DFT results

| Formula | Space group | System | Theory | Remark | Result |
|---|---|---|---|---|---|
| Mg2ZnV2O8 | P21 | - | HSE06 | - | lattice thermal conductivity along a at 300 K by the Boltzmann equation in HSE06 2.15 W/(m K); lattice thermal conductivity along b at 300 K by the Boltzmann equation in HSE06 1.74 W/(m K); lattice thermal conductivity along c at 300 K by the Boltzmann equation in HSE06 2.96 W/(m K); free path beyond which half of the heat is carried at 300 K by the Boltzmann equation in HSE06 14.2 nm; mean lattice thermal conductivity with one isotope of each element at 300 K by the Boltzmann equation in HSE06 2.30 W/(m K); share of the heat-carrying phonons' scattering that is by four-phonon collisions at 300 K by the Boltzmann equation in HSE06 10.0 % |
| CaWON2 | P32 | - | HSE06 with spin-orbit coupling | - | excess of the least direct gap over the band gap with spin-orbit coupling in HSE06 0.13 eV |
| Sb2As | P-3m1 | (10-11) surface | r²SCAN+rVV10 | perhaps lowered by a distortion | surface energy 0.3 J/m² |
| BeAlSiO3N | Pca21 | - | r²SCAN | - | density 2.93 g/cm³; energy above competing phases 137 meV/atom; cohesive energy 6.18 eV/atom |